Calculated properties

When PbMg2O4 (space group Pbam) is calculated with r²SCAN, the bulk modulus B is 139 GPa.